Q: What does r2SCAN+rVV10 give for a single Mo adatom at a close-packed step on Mo(110) with 50% Ni in the edge row, at every other site (remark: this method missed its lab check on barriers; the adatom is metastable, as it's lower once it enters or rearranges the surface; the slab's magnetism may be an artefact; the added element's arrangement is assumed)?
A: The step-descent barrier by hopping, from the upper step edge is 0.864 eV, the EES (hopping), descent saddle relative to terrace saddle is 0.786 eV, the activation energy for step descent via the exchange mechanism, starting at the upper edge is 0.304 eV and the Ehrlich–Schwoebel barrier for exchange (step-descent saddle energy minus terrace saddle energy) is 0.227 eV.